First-principles data

Ga3Al3N4Sb2 (P3m1, trigonal)
functional: hybrid DFT (HSE06)
theoretical VBM–CBM gap: 0.00 eV

FrRbK2Cl4 (P2/m)
functional: PET-MAD-S 1.6 (machine-learned potential)
bulk modulus K: 16 GPa

Zn2SeTe (Cm), on the lattice of Mn2SeTe
functional: DFT-PBEsol
CBM effective mass: 0.08 m_0

Nb3TeBr7 (P3m1)
functional: HSE06+D3(BJ)
theoretical VBM–CBM gap: 1.53 eV

HgZn3STe3 (R3m, rhombohedral)
functional: MACE-MPA-0 (machine-learned potential)
average volume per atom: 29.2 Å³/atom

VSn4S6Se4 (P3m1)
functional: HISS
remark: doubtful: the k-mesh, or the interpolation on it, may be too coarse
total magnetic moment per atom: 0.09 Bohr magnetons per atom

Mn2IrCo2PtAl2 (P-4m2, tetragonal)
functional: DFT (LDA)
remark: doubtful: it includes the strain energy of another functional's geometry
formation energy from the elements: -0.43 eV per atom

N (nitrogen) (R-3c, rhombohedral)
functional: rev-vdW-DF2
remark: doubtful: two programs disagree under rev-vdW-DF2
average volume per atom: 20.4 Å³/atom

Pd3Si4 (C2/m, monoclinic)
functional: DFT-PBEsol
formation energy from the elements: -0.41 eV per atom

CdAg5Zn2 (I4/mmm, tetragonal)
functional: DFT-PBEsol
remark: doubtful: the k-mesh, or the interpolation on it, may be too coarse
electronic DOS in a window of about ±0.2 eV centered on the Fermi energy: 0.296 states/eV per atom

Sr3Ta2TiO9 (P-3m1, trigonal), uniaxial strain ∥ [11-20]: -1.6%
functional: DFT (r2SCAN)
lattice parameter a: 5.643 angstrom
lattice parameter c: 6.964 angstrom
density: 7.132 g/cm³
mean nearest-neighbour (NN) spacing: 2.144 angstrom
shortest center-to-vertex distance in the Ti coordination polyhedron: 1.984 angstrom
longest Ti–neighbour distance in the first coordination sphere: 2.002 angstrom

Mg2GeSn3O6 (Cm, monoclinic)
functional: r2SCAN+D3(BJ)
remark: doubtful: it includes the strain energy of another functional's geometry
formation energy from the elements: -1.77 eV per atom

Cu4P3S4 (P-1, triclinic), (001) biaxial strain, ε = -1.6%
functional: hybrid DFT (HSE06)
theoretical VBM–CBM gap: 2.02 eV

HfZr2TiO8 (C222, orthorhombic), (010) biaxial strain, ε = -3%
functional: hybrid DFT (HSE06)
theoretical Eg (direct): 4.979 eV

Ce2STeH2 (P-3m1, trigonal)
functional: MS1
formation energy from the elements: -1.37 eV per atom

CoNi3Si4 (Pmc21), -3% biaxial strain in the (001) plane
functional: DFT (LDA)
electronic DOS in a window of about ±0.4 eV centered on the Fermi energy: 0.281 states/eV per atom